With DFT (r2SCAN), we obtain for Pd substituting for Zr in ZrN (zirconium nitride) (space group Fm3̄m) (remark: not checked against measurements) a solution energy of Pd relative to bulk Pd and bulk Zr of 4.26 eV.

Calculations on Re on Mo's site in MoSi2 (space group I4/mmm) with RPBE on r2SCAN geometries (remark: not checked against measurements; may not be converged with the cell's size) yield a solution energy of Re relative to bulk Re and bulk Mo of 0.35 eV.

Calculations on Au substituting for Al in ScAl (space group Pm3̄m) (rich limits set by the pure elements or spontaneous vacancies, ignoring other compounds) with RPBE on r2SCAN geometries (remark: not checked against measurements) yield an Au impurity formation energy in the Sc-rich limit, referenced to bulk Au of -1.34 eV and an Au impurity formation energy in the Al-rich limit, referenced to bulk Au of -0.48 eV.

With PBEsol on rescaled r2SCAN geometries, we obtain for phosphorus trapped by the nickel vacancy in Ni₃Al (trinickel aluminide) (space group Pm3̄m) (P next to 8 Ni and 4 Al, including the vacancy's formation, P taken from P2 gas, removed Ni referred to the pure element) (remark: not checked against measurements; run without spin, though r2SCAN would give the crystal moments) a dissolution energy neglecting zero-point vibrations of -2.40 eV and a heat of solution with the ZPE correction calculated in r2SCAN of -2.38 eV.